| Formula | Symmetry | Functional | Result |
|---|---|---|---|
| tetragonal ScCr4Al8 | I4/mmm, no. 139 | DFT (r2SCAN) | shortest Cr–Cr bond length 2.58 Å; shortest Cr–Al distance 2.59 Å; shortest Sc–Al distance 3.08 Å |
| monoclinic Cs2GeTe3 | C2/m, no. 12 | r2SCAN+rVV10 | shortest Ge–Te distance 2.53 Å; shortest Cs–Te distance 3.73 Å |
| orthorhombic SrTbCuTe3 | Cmcm, no. 63 | r2SCAN+rVV10 | shortest Cu–Te distance 2.63 Å; shortest Tb–Te distance 3.05 Å; shortest Sr–Te distance 3.33 Å |
| triclinic C12H12O3SeW | P-1, no. 2 | r2SCAN+rVV10 | shortest H–C distance 1.08 Å; shortest C–O distance 1.15 Å; shortest C–C bond length 1.34 Å; shortest W–C distance 1.97 Å; shortest C–Se distance 2.00 Å |
| monoclinic La4PTe2Se | P2/m, no. 10 | r2SCAN+rVV10 | shortest La–P distance 2.95 Å; shortest La–Se distance 3.04 Å; shortest La–Te distance 3.23 Å |
| cubic TiCoIrSn | F-43m, no. 216 | DFT (r2SCAN) | shortest Co–Sn distance 2.70 Å; shortest Ir–Sn distance 2.70 Å; shortest Ti–Co distance 2.70 Å |
| orthorhombic Th2NiB10 | Pbam, no. 55 | DFT (r2SCAN) | shortest B–B bond length 1.67 Å; shortest Ni–B distance 2.11 Å; shortest Th–B distance 2.90 Å |
| monoclinic Ba6TeSe5 | C2/m, no. 12 | r2SCAN+rVV10 | shortest Ba–Se distance 3.25 Å; shortest Ba–Te distance 3.42 Å |
| tetragonal HfTi2AuC | P4/mmm, no. 123 | DFT (r2SCAN) | shortest Ti–C distance 2.09 Å; shortest Hf–C distance 2.21 Å; shortest Hf–Au distance 2.96 Å |
| tetragonal CaCuN | P4/mmm, no. 123 | DFT (r2SCAN) | shortest Cu–N distance 1.83 Å; shortest Ca–N distance 2.50 Å |
| dioptase (CuSiO3·H2O) | - | r2SCAN+U | shortest H–O distance 0.98 Å; shortest Si–O distance 1.61 Å; shortest Cu–O distance 1.95 Å |
| Cs2RbAs2 | C2/c | r2SCAN+rVV10 | shortest As–As bond length 2.39 Å; shortest Rb–As distance 3.57 Å; shortest Cs–As distance 3.65 Å |
| rhombohedral KAgAl2Cl8 | R-3, no. 148 | r2SCAN+rVV10 | shortest Al–Cl distance 2.14 Å; shortest Ag–Cl distance 2.75 Å; shortest K–Cl distance 3.49 Å |
| Cs2MgHf2Te6 | C2/m | r2SCAN+rVV10 | shortest Hf–Te distance 2.89 Å; shortest Mg–Te distance 2.95 Å; shortest Cs–Te distance 3.75 Å |
| La2MgAl | Fm-3m | DFT (r2SCAN) | shortest La–Al distance 3.36 Å; shortest La–Mg distance 3.36 Å |
| monoclinic La12Co2Ir5 | C2/m, no. 12 | DFT (r2SCAN) | shortest La–Co distance 2.64 Å; shortest La–Ir distance 2.71 Å |
| triclinic La2S6O21 | P-1, no. 2 | DFT (r2SCAN) | shortest S–O distance 1.42 Å; shortest La–O distance 2.45 Å |
| monoclinic La8RhGa2 | C2/m, no. 12 | DFT (r2SCAN) | shortest La–Rh distance 3.01 Å; shortest La–Ga distance 3.17 Å |
| rhombohedral RbNp(AsO4)2 | R-3, no. 148 | DFT (r2SCAN) | shortest As–O distance 1.63 Å; shortest Np–O distance 2.14 Å; shortest Rb–O distance 3.13 Å |
| BaCaPt8B2 | P6/mmm | DFT (r2SCAN) | shortest Pt–B distance 2.17 Å; shortest Pt–Pt bond length 2.78 Å; shortest Ca–Pt distance 3.14 Å; shortest Ba–Pt distance 3.21 Å |
| monoclinic CdFe(SO4)2 | C2/m, no. 12 | r2SCAN+U | shortest S–O distance 1.46 Å; shortest Fe–O distance 2.03 Å; shortest Cd–O distance 2.25 Å |
| monoclinic K3Pr2TbSe6 | C2/m, no. 12 | r2SCAN+rVV10 | shortest Tb–Se distance 2.90 Å; shortest Pr–Se distance 2.99 Å; shortest K–Se distance 3.27 Å |
| monoclinic Zr4Co2In3Ga2 | P2/m, no. 10 | DFT (r2SCAN) | shortest Co–Ga distance 2.58 Å; shortest Zr–Co distance 2.63 Å; shortest Co–In distance 2.79 Å; shortest In–Ga distance 2.87 Å |
| orthorhombic Hf2TaCo2 | Immm, no. 71 | DFT (r2SCAN) | shortest Ta–Co distance 2.40 Å; shortest Hf–Co distance 2.80 Å |